DFT results

1. a-InGaZnO4 obtained at a quenching rate of 270 K ps⁻¹, O atom (bonded to 3 In at 2.06 to 2.17 Å), melt-quench model no. 5, without defects: r²SCAN with semicore states (remark: such values missed their lab check; a learned potential made the glass) quadrupole coupling C_Q of ¹⁷O 6.15 MHz